When W₉Ga₂Si₁₆ (P1, no. 1) (dopant pair: middle) is calculated with PBE, the calculated electronic gap between occupied and empty levels is 0.000 eV. We ran PBEsol on InGaPSb (Pm, no. 6) and found that its In₂PSb–Ga₂PSb mixing energy (R3m endmembers as reference) is 17.90 meV/atom. We ran PBEsol on a (001)-oriented film of MoPt₂ (thickness ≈ 12 Å) and found that its electronic density of states near the Fermi level (within about 0.2 eV) is 0.848 states/eV per atom. We ran PBEsol on Sc-site Zr in ScS (Immm, no. 71) (6.25% Zr doping, -0.75% biaxial strain in the (110) plane) and found that its a is 3.616 Å, its unit-cell edge length b is 3.668 Å, its c lattice constant is 5.114 Å, its doped-site bond distance d_avg, averaged over the 6 nearest neighbours is 2.596 Å and its change in cell volume per atom is 0.049 %. Experimentally, bulk PbS (rocksalt, Fm-3m) has a smallest direct gap of 0.41 eV (300 K). When the (001) facet of galena (PbS) (14.9-Å-thick slab) is calculated with revTPSS, the calculated smallest direct gap is 0.861 eV. We ran rev-vdW-DF2 on a sheet of MgGeSi2O6 (R3) (1 layer) (remark: doubtful) and found that its CBM depth below vacuum is 1.55 eV. Experimentally, SnS2 (P-3m1) has an ionisation energy of 6.44 eV (single crystal, 300 K, slight surface contamination, possible band bending, XPS). When a nanosheet of berndtite (SnS₂) (P3̄m1, no. 164) (5-layer) is calculated with PBE0@PBE, the ionisation energy is 7.56 eV. We ran LDA on AlGa₃Te₂SeS (P3m1, no. 156) (remark: doubtful: it includes the strain energy of another functional's geometry) and found that its Ga₄Te₂SeS–Al₄Te₂SeS mixing energy (P3m1 endmembers as reference) is 11.92 meV/atom. We ran PBE0@PBE on the (112̄0) ordered Sn₀.₅Si₀.₅C surface (P3m1, no. 156) (8.4-Å-thick slab) and found that its CBM depth below vacuum is 4.00 eV. We ran PET-MAD-S 1.6 (machine-learned potential) on CsGeI₃ (P4/mbm, no. 127) (remark: doubtful) and found that its formation energy per atom is -1.07 eV/atom. When N-site S in AlN (Fm3̄m, no. 225) (on 1 of 27 sublattice sites) is calculated with AM05 (remark: doubtful), the total spin moment per cell is 0.298 Bohr magnetons and the largest local magnetic moment (spin contribution) is 0.032 Bohr magnetons. We ran PET-MAD-S 1.6+D3(BJ) (machine-learned potential) on the (112̄0) YAlN₂ surface (P3m1, no. 156) (3.4-Å-thick slab) and found that its surface energy is 1.12 J/m2. We ran PBEsol on PtCoO₂ delafossite (remark: doubtful) and found that its electronic density of states near the Fermi level (within about 0.2 eV) is 0.193 states/eV per atom. When a neutral Te-site vacancy in a sheet of GeCrTe₃ (periodic cell with 30 atoms) is calculated with r²SCAN (remark: doubtful), the ionisation energy is 5.34 eV. We ran PBEsol on the (001) ordered Rb₀.₅Li₀.₅F surface (C2/c, no. 15) (11.6-Å-thick slab) and found that its ionisation energy is 6.06 eV. When Fe (bcc, Im-3m) is measured, the mean surface energy is 2.1 J/m². When the (111) bcc Fe surface (Im3̄m, no. 229) (8.9-Å-thick slab) is calculated with PBEsol, the surface energy is 3.23 J/m2. When a sheet of MoSeTe (P63mc) (2 layers) is calculated with LDA (remark: doubtful), the CBM depth below vacuum is 4.89 eV. When the (112̄0) ordered Si₀.₅Ge₀.₂₅Sn₀.₂₅ surface (P3m1, no. 156) (hydrogen-terminated film, 4.1 Å thick) is calculated with PBEsol, the ionisation energy is 5.44 eV. We ran PBE on Ni8Ag2Cu2SnSb3 (I4/mmm) (remark: doubtful: it includes the strain energy of another functional's geometry) and found that its Ni₄AgCuSn₂–Ni₄AgCuSb₂ mixing energy (P4/mmm endmembers as reference) is 1.255 meV/atom. When a nanosheet of Si₃H (F substituted for the outermost H atoms) is calculated with PBEsol, the ionisation energy is 6.54 eV. When the (10-10) surface of wurtzite MgTe (P63mc) (15.8 Å film) is calculated with PBE+D3(BJ), the CBM depth below vacuum is 3.22 eV. When the (112̄0) ordered Hf₀.₅Zr₀.₅Se₂ surface (R3̄m, no. 166) (9.9-Å-thick slab) is calculated with PBEsol, the surface energy is 0.02 J/m2. When Hg-site Al in ordered Cd₀.₅Hg₀.₅Te (R3m, no. 160) (on 1 of 7 sublattice sites) is calculated with SevenNet-0 (machine-learned potential), the substitution energy is -0.64 eV. We ran PBE+D3(BJ) on a neutral W-site vacancy (next to 6 Te) in WSeTe (P6̄m2, no. 187) (24-atom supercell, referenced to the pure elements) and found that its formation energy is 2.43 eV. When the (110) ordered Cs₀.₅Na₀.₅Au surface (P4/mmm, no. 123) (8.3-Å-thick slab) is calculated with PBE, the electronic density of states near the Fermi level (within about 0.2 eV) is 0.098 states/eV per atom. When the (11-20) surface of δ-WN (P-6m2) (5.7 Å film) is calculated with PBE, the electronic density of states near the Fermi level (within about 0.2 eV) is 0.333 states/eV per atom. Measurements on LiNbO3 (R3c) find an electron affinity of 1.5 eV. When the (112̄0) ferroelectric LiNbO₃ surface (10.3-Å-thick slab) is calculated with PBEsol, the CBM depth below vacuum is 3.88 eV. When O substituting for N (site 1 of 6) in InGa5N6 (P3m1) (1 in 18) is calculated with r²SCAN, the substitution energy is -0.91 eV. We ran HSE06 on Pb-site Sb in rock-salt PbTe (Fm3̄m, no. 225) (12.5% Sb doping) (remark: doubtful) and found that its total spin moment per cell is 0.000 Bohr magnetons and its largest local magnetic moment (spin contribution) is 0.000 Bohr magnetons. When N-site H (site 3 of 3) in ordered Hf₀.₈Zr₀.₂N (C2/m, no. 12) (on 1 of 15 sublattice sites) is calculated with PBE, the electronic density of states near the Fermi level (within about 0.4 eV) is 0.294 states/eV per atom. We ran PBE on neutral interstitial C in HfZr₄CN₄ (Cm, no. 8) (30-atom supercell, referenced to the pure elements) and found that its formation energy is 4.35 eV. We ran LDA on Sb₈SeSTe₁₀ (P1̄, no. 2) (remark: doubtful: it includes the strain energy of another functional's geometry) and found that its Sb₄SeTe₅–Sb₄STe₅ mixing energy (C2/m endmembers as reference) is 0.588 meV/atom.